First-principles data

* orthorhombic Mg$_2$HgZnO$_4$ (Amm2, no. 38), neutral Vac$_{Zn}$, pure-element reservoirs, 32-atom supercell: r2SCAN formation enthalpy 5.93 eV
* Hf$_3$S$_4$Se$_2$, neutral Vac$_{Se}$ (site 2 of 2) in a sheet, pure-element reservoirs, 27-atom supercell: PET-MAD-S 1.6 (machine-learned potential) formation enthalpy 2.95 eV
* rhombohedral Li$_2$NbSbO$_6$ (R3, no. 146), neutral Li$_{i}$, pure-element reservoirs, 40-atom supercell: PBEsol (remark: doubtful: it includes the strain energy of another functional's geometry) formation enthalpy -0.90 eV
* rhombohedral ordered Si$_{0.5}$Ge$_{0.25}$Sn$_{0.25}$ (R3m, no. 160), neutral Ge$_{i}$, pure-element reservoirs, 52-atom supercell: PBE (remark: doubtful) formation enthalpy 2.66 eV
* trigonal HfTi$_2$N$_3$ (P-3m1, no. 164), neutral Vac$_{N}$ (next to 6 Ti), pure-element reservoirs, 24-atom supercell: PET-OMAD-S (machine-learned potential) formation enthalpy 2.86 eV
* rock-salt LiBr (Fm-3m), neutral Br-on-Li antisite, 54-atom cell, Li-rich: PBE formation enthalpy 8.05 eV
* Mo2S3Se (P3m1), neutral Se interstitial, 24-atom cell, from the pure elements: rev-vdW-DF2 (remark: doubtful: it includes the strain energy of another functional's geometry) formation enthalpy 4.35 eV
* monoclinic SnGeSiN$_4$ (P2$_1$/m, no. 11), neutral Si$_{Ge}$, pure-element reservoirs, 28-atom supercell: PBEsol (remark: doubtful: it includes the strain energy of another functional's geometry) formation enthalpy -2.42 eV
* SiO2 (C2), neutral Si vacancy (site 2 of 3), 24-atom cell, O-rich: r2SCAN (remark: doubtful: it includes the strain energy of another functional's geometry) formation enthalpy 7.56 eV
* tetragonal Hf$_3$CN$_2$ (I4/mmm, no. 139), neutral Vac$_{Hf}$ (next to 4 C and 2 N), pure-element reservoirs, 30-atom supercell: MACE-MPA-0 (machine-learned potential) formation enthalpy 4.97 eV
* rhombohedral AuCrO$_2$ (R-3m, no. 166), neutral Cr$_{Au}$, pure-element reservoirs, 28-atom supercell: revPBE (remark: doubtful: it includes the strain energy of another functional's geometry) formation enthalpy -0.98 eV
* 2H-CuAlO2 (P63/mmc), neutral Cu-on-Al antisite, 32-atom cell, from the pure elements: MACE-MPA-0 (machine-learned potential) formation enthalpy 6.42 eV